DFT results

Formula; Symmetry; System; Theory; Remark; Direct NMP electron capture cross section, 300 K, charge state +4 [cm²]
beta-Ga₂O₃; No. 12; point defect Re_Ga, Ga site with 4 O ligands, mean bond length 1.84 Å, net spin moment 0 μB when the charge is +4 and 1 μB when it is +3, metastable geometry at charge +3; r²SCAN + one-dimensional multiphonon theory with HSE06 coupling; "one vibration describes it poorly; from an extrapolated curve; other routes probably dominate; depends on where the coupling is taken; such values missed their lab check badly, and real capture can be far faster"; 7.8e-18